compound	case	theory	remark	quadrupole coupling C_Q of ⁷¹Ga [MHz]
low-density amorphous InGaZnO₄ (5.53 g/cm³)	Ga atom (bonded to 4 O at 1.82 to 1.86 Å), quenched sample no. 1, free of defects	HSE06 on r2SCAN geometries	such values missed their lab check; a learned potential made the glass	12.5